Computed values

When gold(III) bromide (AuBr₃) (space group P1̄) (under 4.5 GPa) is calculated with rVV10, the minimum optical phonon frequency ω_min at the Γ point (imaginary modes negative) is 54.48 1/cm.
We ran rVV10 on TiTe2 (space group P63mc) (+4.5% biaxial strain in the (0001) plane) and found that its minimum optical phonon frequency ω_min at the Γ point (imaginary modes negative) is 18.03 1/cm.
When Ba₂CuO₄Zn (space group P4/mmm) is calculated with r2SCAN meta-GGA, the minimum optical phonon frequency ω_min at the Γ point (imaginary modes negative) is 71.37 1/cm.
When LuP₂Ti₂Zr (space group I4mm) is calculated with PET-OMat-S (machine-learned potential), the minimum optical phonon frequency ω_min at the Γ point (imaginary modes negative) is 121.2 1/cm.
Experimentally, ZrSiO4 (phase not stated) has a thermal conductivity of 5.81 W/(m K) (ceramic). Experimentally, ZrSiO4 (zircon, I41/amd) has a thermal conductivity of 0.0401 W/(cm K) (single crystal, in the basal plane, 318.7 K, natural crystal with some impurity) and a thermal conductivity of 4.05 W/(m K) (single crystal, along c, 311 K, natural mineral, high vacuum apparatus). When scheelite-type zirconium silicate is calculated with DFT (PBEsol), the minimum optical phonon frequency ω_min at the Γ point (imaginary modes negative) is 196.7 1/cm, the direction-averaged lattice contribution to the thermal conductivity at 300 K is 15.14 W/(m·K), the phonon thermal conductivity κ_ph in the plane normal to c at 300 K is 16.81 W/(m·K), the lattice thermal conductivity parallel to c (300 K) is 11.81 W/(m·K) and the average κ_L at 300 K (isotopically pure) is 15.41 W/(m·K).
We ran HSE06 hybrid DFT on NiTi₂W (space group Fm3̄m) (+1.5% [001] uniaxial strain) and found that its minimum optical phonon frequency ω_min at the Γ point (imaginary modes negative) is 189.4 1/cm.
We ran HSE06+D3(BJ) on sulfur dioxide (SO₂) (space group C2/c) (remark: doubtful: it relaxed to a cell whose proportions differ from the given one's by over 8%) and found that its minimum optical phonon frequency ω_min at the Γ point (imaginary modes negative) is -189.5 1/cm.
When LaMnSi3 (space group I4mm) is calculated with DFT (PBEsol), the minimum optical phonon frequency ω_min at the Γ point (imaginary modes negative) is 146.7 1/cm.